{"compound": "Sc4GeS3", "system": "(100) film, about 8 Å thick, with In for the outermost Sc", "method": "HSE12", "remark": "doubtful: this k-mesh is coarse for a metal", "work function φ [eV]": 3.82}
{"compound": "AuPd₂InSn₂", "system": "(10-10) film, ~12 Å thick, indexed on the ordered crystal's axes, outermost Sn replaced by Bi", "method": "DFT (r2SCAN)", "work function φ [eV]": 4.14}
{"compound": "(101) Ba₅Mg₄In₄ surface", "space_group": "#12", "system": "thickness t = 14.1 Å", "method": "TM", "work function φ [eV]": 2.52}
{"compound": "V2WMo2", "space_group": "R-3m", "system": "(0001) surface, 8.9 Å film", "method": "hybrid DFT (HSE06)", "work function φ [eV]": 4.01}
{"compound": "(311) bcc gold surface", "system": "thickness t = 3.4 Å", "method": "HISS", "work function φ [eV]": 5.16, "experimental value": "Au (phase not stated): work function = 5.1 eV (measured in UHV)"}
{"compound": "(100) iridium monoboride surface", "space_group": "#63", "system": "thickness t = 8.1 Å", "method": "TASK", "work function φ [eV]": 4.61}
{"compound": "(112̄0) PtAgCu₅Al surface", "space_group": "#160", "system": "thickness t = 8.3 Å", "method": "DFT-PBEsol", "work function φ [eV]": 4.89}
{"compound": "(010) tungsten diarsenide surface", "space_group": "#12", "system": "thickness t = 9.9 Å", "method": "hybrid DFT (HSE06)", "work function φ [eV]": 4.85}
{"compound": "Ni2Ag2In5Bi", "space_group": "P3m1", "system": "(11-20) surface, 4.5 Å film", "method": "r2SCAN+rVV10", "work function φ [eV]": 4.11}
{"compound": "MgCdSSe", "space_group": "P4/mmm", "system": "(110) surface, 16.3 Å film", "method": "PBEsol+D3(BJ)", "work function φ [eV]": 5.02}
{"compound": "(010) AgCu₂AuSn₂ surface", "space_group": "#63", "system": "thickness t = 12.6 Å", "method": "HISS", "remark": "doubtful", "work function φ [eV]": 4.46}
{"compound": "(010) Sc₂IrCoGa₄ surface", "space_group": "#38", "system": "thickness t = 8.1 Å", "method": "DFT-PBEsol", "work function φ [eV]": 4.42}
{"compound": "(101̄0) BaLa₂Se₃ surface", "space_group": "#164", "system": "thickness t = 15.0 Å", "method": "DFT (r2SCAN)", "work function φ [eV]": 3.28}
{"compound": "VIr2Zn", "space_group": "P4/mmm", "system": "(110) surface, 3.9 Å film", "method": "rev-vdW-DF2", "work function φ [eV]": 5.13}
{"compound": "(100) V₅Pd surface", "space_group": "#12", "system": "thickness t = 13.3 Å", "method": "r2SCAN+D3(BJ)", "work function φ [eV]": 3.98}
{"compound": "(112̄0) NiCuAl₃ surface", "space_group": "#160", "system": "thickness t = 4.2 Å", "method": "mBEEF", "work function φ [eV]": 4.58}
{"compound": "(010) TiTaAl₄ surface", "space_group": "#63", "system": "thickness t = 6.1 Å", "method": "r2SCAN+SOC", "work function φ [eV]": 4.25}
{"compound": "(110) Heusler ScAu₂Al surface", "system": "thickness t = 11.5 Å", "method": "DFT-PBEsol", "work function φ [eV]": 4.05}
{"compound": "(010) Au₄Cu₅Zn surface", "space_group": "#12", "system": "thickness t = 7.7 Å", "method": "DFT (r2SCAN)", "work function φ [eV]": 4.71}
{"compound": "(110) HfCu₄Zn₄ surface", "space_group": "#139", "system": "thickness t = 11.9 Å", "method": "hybrid DFT (HSE06)", "work function φ [eV]": 4.36}
{"compound": "(112̄0) Hf₄C₂AsTe surface", "space_group": "#187", "system": "thickness t = 3.4 Å", "method": "rev-vdW-DF2", "work function φ [eV]": 4.38}
{"compound": "(112̄0) Pt₇Ni₂ surface", "space_group": "#162", "system": "thickness t = 9.4 Å", "method": "DFT-PBEsol", "work function φ [eV]": 5.50}
{"compound": "(112̄0) HfWSi₂C₄ surface", "space_group": "#156", "system": "thickness t = 4.8 Å", "method": "r2SCAN+SOC", "work function φ [eV]": 4.00}
{"compound": "Pd3InSn2", "space_group": "Cmcm", "system": "(100) surface, 12.2 Å film", "method": "DFT (r2SCAN)", "work function φ [eV]": 4.53}
{"compound": "(110) BaPtPdAl₂ surface", "space_group": "#67", "system": "thickness t = 8.9 Å", "method": "DFT-PBEsol", "work function φ [eV]": 3.36}
{"compound": "(001) NiCu₂Sn₄ surface", "space_group": "#12", "system": "thickness t = 5.1 Å", "method": "DFT (r2SCAN)", "remark": "doubtful", "work function φ [eV]": 4.38}
{"compound": "(112̄0) CrMo₂CN₂ surface", "space_group": "#187", "system": "thickness t = 4.2 Å", "method": "BLYP", "work function φ [eV]": 3.73}
{"compound": "(100) AuAg₅Zn₆ surface", "space_group": "#12", "system": "thickness t = 20.3 Å", "method": "DFT-PBEsol", "remark": "doubtful: the k-mesh, or the interpolation on it, may be too coarse", "work function φ [eV]": 4.73}
{"compound": "IrPd2Sn4", "system": "(10-11) film, about 11 Å thick (on the ordered crystal's own axes), with Ga for the outermost Sn", "method": "hybrid DFT (HSE06)", "work function φ [eV]": 4.33}
{"compound": "Ta2VC2", "space_group": "R-3m", "system": "(11-20) surface, 9.2 Å film", "method": "hybrid DFT (HSE06)", "work function φ [eV]": 3.37}
{"compound": "(110) Sr₂Rh₃Sb₄ surface", "space_group": "#69", "system": "thickness t = 10.3 Å", "method": "DFT-PBEsol", "work function φ [eV]": 3.79}
{"compound": "(110) In₅S₇ surface", "space_group": "#12", "system": "thickness t = 3.6 Å", "method": "PBEsol+D3(BJ)", "work function φ [eV]": 4.88}